Calculated properties

| compound | symmetry | system | theory | anisotropic Eliashberg Tc (r2SCAN, with any spin-orbit correction) [K] |
|---|---|---|---|---|
| CrB-type YGe | - | - | anisotropic Eliashberg theory in r²SCAN | 0.0 |
| La3Pd4 | R-3 | - | anisotropic Eliashberg theory in r²SCAN | 0.6 |
| Ti3GeN | Cmcm | - | anisotropic Eliashberg theory in r²SCAN | 0.0 |
| Zr2TiC3 | Immm | spin-orbit: if heavy | anisotropic Eliashberg theory in r²SCAN | 0.0 |
| Sc5O6 | C2/m | spin-orbit: if heavy | anisotropic Eliashberg theory in r²SCAN | 0.6 |
| Li5Ca3Ag2 | P4/mbm | - | anisotropic Eliashberg theory in r²SCAN | 0.0 |
| Sc2Zr3N4 | C2/m | spin-orbit: if heavy | anisotropic Eliashberg theory in r²SCAN | 0.8 |
| ZnZr8N4 | I4/m | - | anisotropic Eliashberg theory in r²SCAN | 2.8 |
| CaRhIn | Pnma | - | anisotropic Eliashberg theory in r²SCAN | 0.0 |
| Na2Mg5In3 | I4/mmm | - | anisotropic Eliashberg theory in r²SCAN | 0.0 |
| NaSc2S3 | P6_3/mmc | - | anisotropic Eliashberg theory in r²SCAN | 0.2 |
| Ca4Rh3 | C2/c | - | anisotropic Eliashberg theory in r²SCAN | 0.1 |
| In4PS3 | I4/mmm | - | anisotropic Eliashberg theory in r²SCAN | 10.0 |
| Ru4Rh5 | I4/mmm | - | anisotropic Eliashberg theory in r²SCAN | 1.2 |
| SrPd2Ag3 | P6/mmm | - | anisotropic Eliashberg theory in r²SCAN | 0.0 |
| Sr3Ga3Al | C2/m | - | anisotropic Eliashberg theory in r²SCAN | 0.6 |
| RuGa12 | Im-3m | - | anisotropic Eliashberg theory in r²SCAN | 0.5 |
| LiBa2In7 | P-4m2 | - | anisotropic Eliashberg theory in r²SCAN | 0.5 |
| Ba2CdGa7 | P-4m2 | - | anisotropic Eliashberg theory in r²SCAN | 0.1 |
| In2Ti5N3 | R-3m | - | anisotropic Eliashberg theory in r²SCAN | 4.8 |
| Sc4ZrN4 | Cm | spin-orbit: if heavy | anisotropic Eliashberg theory in r²SCAN | 0.2 |
| Sc3Si5 | P-62m | - | anisotropic Eliashberg theory in r²SCAN | 2.4 |
| ZrNb5C4 | C2/m | - | anisotropic Eliashberg theory in r²SCAN | 0.9 |
| Zr5NbC6 | C2/m | - | anisotropic Eliashberg theory in r²SCAN | 0.3 |